DFT results

Tl4BaSe7 [#31] was studied in r²SCAN+rVV10, where its ρ_calc equals 6.87 g/cc, its energy above the convex hull of competing phases equals 83 meV atom⁻¹ and its energy of cohesion equals 3.13 eV atom⁻¹.
HfSnO3 [R3m] was studied in hybrid DFT (HSE06), where its computed minimum vertical gap between the valence and conduction bands equals 3.74 eV and its computed band gap in the presence of spin-orbit coupling equals 3.72 eV.
RaNiO3 [#194] was studied in r²SCAN+U, where its shear modulus equals 34 GPa and its Young's modulus equals 90 GPa.
Within DFT (r2SCAN), Be4NbVN6 [#1] is found to have a magnetization M of 0.00 μ_B/atom.
Within DFT (r2SCAN), CoNiBe6 [#123] is found to have a ρ_calc of 4.28 g/cc, an energy above the convex hull of competing phases of 61 meV atom⁻¹, an energy of cohesion of 4.22 eV atom⁻¹ and a density of states at the Fermi level of 0.29 per eV per atom.
Within r²SCAN+rVV10, the (001) surface of Cs2MgTiTe4 [C2/c] is found to have an ionization potential (IP) of 4.57 eV.
alpha-magnesium sesquicarbide was studied in r²SCAN+rVV10, where its computed bandgap equals 1.94 eV.
Cs2CdSiO4 [#29] was studied in r²SCAN+rVV10, where its V/N equals 18.3 A^3/atom.
RbCuTeSe3 [#19] was studied in hybrid DFT (HSE06), where its computed bandgap equals 1.29 eV.
Within r²SCAN+rVV10, the (40-1) surface of PdV2S6 [C2/m] is found to have an electron work function of 5.89 eV.
Within hybrid DFT (HSE06), Cs3InSb2 [#71] is found to have a computed bandgap of 1.28 eV.
The (0001) surface plane of LiSr6Y2O9 [#162] was studied in DFT (r2SCAN), where its γ_surf equals 0.73 J/m^2.
TaNb5InSn [#25] was studied in DFT (r2SCAN), where its formation energy equals -0.12 eV atom⁻¹.
Within r²SCAN+rVV10, CdHfN2 [#122] is found to have a magnetization M of 0.00 μ_B/atom.
Within r²SCAN+rVV10, the (1 0 1) surface plane of InSb3O6 [#121] (remark: perhaps lowered by a distortion) is found to have a γ_surf of 0.65 J/m^2.
Within DFT (r2SCAN), TaRuSi [Pnma] is found to have a second-highest principal plasma energy divided by the highest of 0.79, an α_sol (flat surface) of 45 %, a light transmittance τv of a layer of thickness 10 nm under daylight illumination of 18 %, a plasmonic FOM (−Re ε/Im ε) at 633 nm of 0.00, a reflectivity R(λ = 633 nm) of 53 % and a 633 nm reflectivity contrast between light polarizations of 0 points.